First-principles data

CrV2Se2S4 (Pc) by r2SCAN+rVV10 -> arithmetic mean of the phonon frequencies 241 cm^-1, θ<sub>D</sub> (from mean phonon frequency) 463 K, widest phononic band gap 0 cm^-1, zero-point vibrational energy 44.9 meV atom⁻¹, specific heat at constant volume at 298 K 0.450 J/g·K
ScWF<sub>6</sub> (R-3) by r2SCAN+U -> Sc-projected mean phonon frequency 314 cm^-1, W-projected mean phonon frequency 161 cm^-1, F-projected mean phonon frequency 288 cm^-1
VMoO<sub>2</sub> (Pc) by r2SCAN+U -> arithmetic mean of the phonon frequencies 333 cm^-1, θ<sub>D</sub> (from mean phonon frequency) 639 K, widest phononic band gap 0 cm^-1, zero-point vibrational energy 62.0 meV atom⁻¹, specific heat at constant volume at 298 K 0.440 J/g·K
PtAu2F8 (P-1) by r2SCAN+rVV10 -> Pt-projected mean phonon frequency 193 cm^-1, Au-projected mean phonon frequency 126 cm^-1, F-projected mean phonon frequency 326 cm^-1
BaInIO6 (P312) by r2SCAN meta-GGA -> Ba-projected mean phonon frequency 93 cm^-1, In-projected mean phonon frequency 174 cm^-1, I-projected mean phonon frequency 271 cm^-1, O-projected mean phonon frequency 442 cm^-1
AgScO<sub>2</sub> (P6<sub>3</sub>/mmc) by r2SCAN meta-GGA -> Ag-projected mean phonon frequency 108 cm^-1, Sc-projected mean phonon frequency 274 cm^-1, O-projected mean phonon frequency 435 cm^-1
Rb<sub>2</sub>Zr<sub>3</sub>OF<sub>12</sub> (R-3m) by r2SCAN meta-GGA -> Rb-projected mean phonon frequency 83 cm^-1, Zr-projected mean phonon frequency 245 cm^-1, O-projected mean phonon frequency 498 cm^-1, F-projected mean phonon frequency 302 cm^-1
Cu<sub>3</sub>MnSe<sub>2</sub>S<sub>2</sub> (Cmm2) by r2SCAN meta-GGA -> Cu-projected mean phonon frequency 136 cm^-1, Mn-projected mean phonon frequency 235 cm^-1, Se-projected mean phonon frequency 151 cm^-1, S-projected mean phonon frequency 264 cm^-1
Sr<sub>2</sub>Ga<sub>2</sub>O<sub>5</sub> (Pbca) by r2SCAN meta-GGA -> Sr-projected mean phonon frequency 139 cm^-1, Ga-projected mean phonon frequency 250 cm^-1, O-projected mean phonon frequency 418 cm^-1
LaAg2O4 (C2/c) by r2SCAN meta-GGA -> Ag-projected mean phonon frequency 173 cm^-1, La-projected mean phonon frequency 127 cm^-1, O-projected mean phonon frequency 379 cm^-1
Ni3N (P6322) by r2SCAN meta-GGA -> Ni-projected mean phonon frequency 197 cm^-1, N-projected mean phonon frequency 543 cm^-1
beta-B2O3 (Cmc21) by r2SCAN meta-GGA -> B-projected mean phonon frequency 854 cm^-1, O-projected mean phonon frequency 640 cm^-1
AgHfSi<sub>2</sub>O<sub>7</sub> (C2) by r2SCAN meta-GGA -> Ag-projected mean phonon frequency 116 cm^-1, Hf-projected mean phonon frequency 156 cm^-1, Si-projected mean phonon frequency 580 cm^-1, O-projected mean phonon frequency 489 cm^-1
BaBiO<sub>2</sub>I (Cmcm) by r2SCAN meta-GGA -> Ba-projected mean phonon frequency 99 cm^-1, Bi-projected mean phonon frequency 111 cm^-1, O-projected mean phonon frequency 357 cm^-1, I-projected mean phonon frequency 65 cm^-1
IrO2 (P42/mnm) by r2SCAN meta-GGA -> Ir-projected mean phonon frequency 213 cm^-1, O-projected mean phonon frequency 550 cm^-1
alpha-Sm<sub>2</sub>S<sub>3</sub> by r2SCAN meta-GGA -> Sm-projected mean phonon frequency 110 cm^-1, S-projected mean phonon frequency 231 cm^-1